Computed values

wurtzite GaN, manganese-sulfur pair (Mn_Ga–S_N), charge 0, spin 5/2, about Cs symmetry, nucleus: S with 3 Ga at 2.23 to 2.25 Å and 1 Mn at 2.33 Å, part of the defect, 2.33 Å from the atom with the most spin
functional: r²SCAN on HSE06 geometries
remark: the isotropic part lacks core polarization
isotropic ³³S hyperfine constant: 7.05 MHz
dipolar part T of the ³³S hyperfine tensor (A∥ = A_iso + 2T): 0.81 MHz